CsKCd2Sb2 (11-20) (space group P-3m1, trigonal), 7.2 Å film; PBEsol; surface energy σ 0.41 J/m²